Within PBE, zeta-Fe2N-type W2C(001) (5.2 Å slab) is found to have a work function of 4.10 eV. When W2C (phase not stated) is measured, the work function is 4.58 eV (Richardson value, A = 190 A/cm2K2, thermionic emission).